Simulation summary

Formula, Space group, Theory, Result
In2PtIrMg4, "P-6m2, hexagonal", PET-OMat-S (machine-learned potential), elastic constant C44 25.72 GPa; Poisson's ratio (Hill average) 0.349; longitudinal speed of sound in a polycrystal 4.016 km/s; transverse speed of sound in a polycrystal 1.936 km/s; elastic Debye temperature 239.6 K
NaCu2PSe4, I-42m, PET-OMAD-S (machine-learned potential), volume 21.9 Å³ per atom